Computed values

Crystal, Space group, Case, Functional, Remark, Result
Ge1 N4 Si2, R3m, "Al atom occupying a Ge lattice site (4-fold site), site fraction 1/4", LAK, doubtful: it includes the strain energy of another functional's geometry, substitution energy E_sub -0.67 eV
Al1 As2 In1, P1, -, HSE06, -, computed max. energy gap near E_F 1.442 eV; computed energy gap between occupied and unoccupied states 1.442 eV
rock-salt zirconium nitride, -, "(001) surface plane, 9.2 Å thin film", PBEsol, -, density of states within about 0.2 eV of the Fermi energy 0.418 states/eV per atom
Cd4 S1 Se2 Te1, Pm, "neutral native Cd interstitial, -1% biaxial epitaxial strain on (001) (ordered-phase indexing), 32-atom simulation cell, elemental phases as reference", vdW-DF-C09, doubtful: it includes the strain energy of another functional's geometry, E_form 1.70 eV